Computed values

formula & space group & method & result \\
\hline
Bi2CaTe4 & R-3m & HSE & theoretical least direct gap 1.09 eV \\
CsGaP & Immm & HSE & theoretical least direct gap 1.23 eV; density 3.85 g/cm³; energy above competing phases 47 meV/atom \\